First-principles data

## TiCo2Al2 (space group I4/mmm), +2% biaxial strain in the (001) plane
PBE results
unit cell dimension a: 2.846 Å
cell parameter along the c axis: 16.70 Å
ρ: 5.394 g cm⁻³
average nearest-neighbor distance: 2.542 Å
minimum first-shell distance around Co: 2.437 Å
maximum distance from Co to its first-shell neighbors: 2.853 Å